Simulation summary

Within r2SCAN+rVV10, Na2Ca3Cl8 (C2/m) is found to have a bulk modulus K of 17 GPa. C6H16Cu2N2O12 (P-1, no. 2) was studied in r2SCAN+rVV10, where its bulk modulus K equals 24 GPa.